r2SCAN meta-GGA predicts that tetragonal NbRu₂Al [P4/mmm] has a density of electronic states g(E) within roughly 0.2 eV on either side of the Fermi level of 0.272 states/eV per atom and an average Fermi velocity of 4.504 10⁵ m/s.
LDA (VWN) predicts that monoclinic WTi₃O₈ [P2/m] (under 2.5 GPa) has a density of electronic states g(E) within roughly 0.4 eV on either side of the Fermi level of 0.390 states/eV per atom.